| formula | system | functional | remark | 300 °C reverse rate constant per site at unit coverages, log10(k/s⁻¹) |
|---|---|---|---|---|
| H transfer from NH3* to hfac* to form Hhfac* and NH2* on the Rh(100) surface | Hhfac: hexafluoroacetylacetone (enol), hfac: hexafluoroacetylacetonate | harmonic transition-state theory on RPBE//rev-vdW-DF2 | - | 6.1 |
| H2* → 2 H* over amidinate-covered Ru(10-15) at a Me-amd density of 2.4 nm⁻² | 1.69 nm² cell, Me-amd: N,N'-dimethylacetamidinate | harmonic transition-state theory on RPBE//rev-vdW-DF2 | - | 1.6 |
| dissociation of adsorbed NiCl2 into adsorbed NiCl and adsorbed Cl on Ni-terminated δ-Ni2Si(100), axes ordered b < a < c, at a CH3 precoverage of 7.6 nm⁻² | slab cell with a surface area of 1.05 nm² | harmonic transition-state theory on rev-vdW-DF2 | this method missed its lab check on clean surfaces' barriers; the surface itself rearranges; the layer rearranges into a higher form than its reference, and a lower one may exist; the saddle has no imaginary mode on a rigid slab; the search may have missed a lower arrangement of the layer | 5.6 |